DFT results

| compound | space group | experiment | method | remark | formation energy from the elements [eV per atom] |
|---|---|---|---|---|---|
| Hf2ZrIn3 | No. 65 | - | r2SCAN+rVV10 | doubtful: it includes the strain energy of another functional's geometry | -0.33 |
| Na2CdTe2 | No. 156 | - | DFT-PBEsol | - | -0.67 |
| CuInTe2 (copper indium telluride) | No. 160 | CuInTe2 (I-42d): formation enthalpy = -107.1 kJ/mol | DFT (LDA) | doubtful: it includes the strain energy of another functional's geometry | -0.16 |
| H2InI5 | P1 | - | DFT (LDA) | doubtful: it includes the strain energy of another functional's geometry | -0.55 |
| La2Ir2Zn | No. 71 | - | BEEF-vdW | doubtful: it includes the strain energy of another functional's geometry | -0.68 |
| V4ZnAlC2 | No. 187 | - | PET-OMat-S (machine-learned potential) | - | -0.47 |
| Zr2CdC | P63/mmc | - | DFT-PBEsol | - | -0.60 |
| CaGeN | P4/nmm | - | DFT (LDA) | - | -1.08 |
| Cu2InAlTe4 | No. 82 | - | r2SCAN+SOC | doubtful: it includes the strain energy of another functional's geometry | -0.38 |
| KRb3BrCl3F4 | No. 38 | - | DFT-PBEsol | - | -1.87 |
| BaCa2La | P4/mmm | - | PET-OMAD-S (machine-learned potential) | - | 0.13 |
| SnSi5 | No. 119 | - | DFT-PBEsol | - | 0.09 |
| Sr2PdSn3 | No. 8 | - | DFT-r2SCAN | - | -0.69 |
| LaLu3O6 | No. 31 | - | DFT-PBEsol | - | -3.47 |
| Zn2HfO4 | C2/m | - | DFT-PBEsol | - | -2.29 |
| Mn2OsC6As6 | No. 162 | - | DFT (LDA) | doubtful: it includes the strain energy of another functional's geometry | 1.53 |
| Hg3STe2 | No. 44 | - | MS1 | - | -0.19 |
| Ti2TaVC4 | No. 166 | - | SG4 | - | -0.77 |
| orthorhombic bismuth selenide | - | Bi2Se3 (R-3m): formation enthalpy = -140.2 kJ/mol | rVV10 | - | -0.35 |
| HgZn2Sn2Te5 | No. 44 | - | DFT-PBEsol | - | -0.18 |
| BaCuO2 (barium cuprate) | No. 63 | - | MACE-MPA-0 (machine-learned potential) | - | -1.72 |
| Ga3B2As5 | No. 160 | - | SevenNet-l3i5 (machine-learned potential) | - | -0.05 |
| ScAg2GaS4 | I-4 | - | DFT-r2SCAN | - | -0.98 |
| Pb2CdSnTe4 | No. 160 | - | SevenNet-l3i5 (machine-learned potential) | - | -0.35 |
| Nb2Zr4B3C | C2 | - | DFT-r2SCAN | - | -0.50 |
| K2CaZrS4 | No. 10 | - | BEEF-vdW | - | -1.74 |
| MgRuNiAl | No. 216 | - | PET-OMat-S (machine-learned potential) | - | -0.36 |
| SnGeO3 | No. 148 | - | rVV10 | - | -1.63 |
| CaZnGe | P4/nmm | - | DFT-r2SCAN | - | -0.57 |
| WMo2 | No. 129 | - | PET-MAD-S 1.6 (machine-learned potential) | - | 0.00 |
| Zn6S4SeTe | P3m1 | - | DFT-PBEsol | - | -0.69 |
| LiScSTe | Cc | - | r2SCAN+D3(BJ)-ATM | doubtful: it includes the strain energy of another functional's geometry | -1.53 |